unsupported 5-cation-layer (010) slab cleaved from ferroelectric o-ZrO2 (Pca21), bulk P ∥ c, clean slab; r²SCAN+rVV10 (remark: the same calculation in HSE06 missed its lab check; it may have no barrier to the lower form; only metastable; the k-mesh can miss a band edge); ionisation potential from the bulk valence band maximum at the higher-vacuum-level face 7.68 eV; ionisation potential from the bulk valence band maximum at the lower-vacuum-level face 7.63 eV
unsupported 6-cation-layer (001) slab cleaved from ferroelectric o-HfO2 (Pca21), polar axis along c, 1×2 supercell, 1 O²⁻ transferred from the negative to the positive surface per 52 Å²; one-shot HSE06 on r²SCAN+rVV10 orbitals and geometries (remark: this method missed its lab check; the k-mesh can miss a band edge); depth of the bulk valence band maximum below the vacuum level of the positive polar face 8.39 eV; IE from the bulk valence band edge (P⁻ face) 8.91 eV
unsupported 2-cation-layer (100) slab cleaved from ferroelectric o-Hf0.5Zr0.5O2 (Pca21), pristine surfaces, after in-plane lattice relaxation, polar axis [001], Hf and Zr occupying alternate planes, areas and face polarity assigned from the unrelaxed cut; HSE06 on r²SCAN+rVV10 geometries (remark: not checked against measurements; the film left that phase as it relaxed, and what it became depends on the search; the k-mesh can miss a band edge); surface ionization energy at the positive end of the polarization 9.44 eV; ionization potential of the negatively polarized surface 9.44 eV; electron affinity E_vac − EC on the side with positive bound polarization charge 2.97 eV; Eea (negatively polarised face) 2.97 eV; calculated Eg (counting any surface states) 6.47 eV